Computed values

Au11PtSr (space group P-1), Ni at the Au position (Ni_Au) (next to 11 Au, 1 Pt and 1 Sr), substituted fraction x = 1/22 / HSE06 hybrid DFT / substitutional energy: 0.9 eV
Ag2In6Sn (space group Cm), neutral Sn-on-In antisite (Sn_In) (site 6 of 6), 27-site supercell, all Δμ = 0 relative to the elemental phases / mBEEF (remark: doubtful: it includes the strain energy of another functional's geometry) / defect formation energy: 0.1 eV